With r²SCAN ΔSCF on r²SCAN+rVV10 geometries, we obtain for a Cl atom (bonded to Mo; accepting 2 H bonds from O) of intact adsorbed MoO2Cl2 on hydroxylated monoclinic HfO2(-111) slab carrying 2.3 terminal OH groups, 2.3 bridging OH groups and 2.3 H2O molecules per square nanometer of surface (coverage 0.76 per nm²) (remark: its lab check passed, but had no case like this; a bond of the surface opens) a core-level Cl 2p3/2 binding energy (from the vacuum level of the adsorbate-free surface, calibrated to one measured line) of 203.04 eV.